Crystal & Space group & Case & Method & Result \\
\hline
Ti4AsPN2 & P-6m2 & - & r2SCAN & states at the Fermi level per eV per atom of its element (Ti 3d) 0.46; states at the Fermi level per eV per atom of its element (As 4s) 0.007; states at the Fermi level per eV per atom of its element (As 4p) 0.060; states at the Fermi level per eV per atom of its element (P 3p) 0.047; states at the Fermi level per eV per atom of its element (N 2p) 0.026 \\
Ca6 Ir1 Zn2 & #14 & - & r2SCAN & computed band gap 0.00 eV \\
Ag2 In1 Rh1 Sc4 & #166 & - & r2SCAN & bulk modulus 95 GPa \\
V2AuAl & I4/mmm & - & r2SCAN & states at the Fermi level per eV per atom of its element (V 3d) 0.75; states at the Fermi level per eV per atom of its element (Au 5d) 0.11; states at the Fermi level per eV per atom of its element (Al 3p) 0.20 \\
gamma-PtBi$_{2}$ & - & - & r²SCAN+rVV10 & permittivity at 633 nm (ε1) -2.8; permittivity at 633 nm (ε2) 33 \\
Ag1 Ge4 La2 Pt1 & #38 & - & r2SCAN & unscreened plasma energy of free electrons 3.22 eV; least unscreened plasma energy over polarisations 2.52 eV; lowest plasmon 13.24 eV; plasmonic quality −ε1/ε2 at 633 nm 0.03; sunlight absorbed by an opaque piece 43 %; daylight through a 10 nm film 27 % \\
Ir4 Ni1 Si3 Y2 & #115 & 193Ir Mössbauer parameters & r2SCAN & mean isomer shift against Ir metal 0.73 mm/s \\
Bi1 Cu1 S2 & #62 & - & r²SCAN+rVV10 & bulk over shear modulus 2.29; longitudinal sound speed 3.86 km/s; transverse sound speed 2.03 km/s; mean sound speed 2.27 km/s; Debye temperature 242 K; minimum lattice thermal conductivity 0.57 W/(m K) \\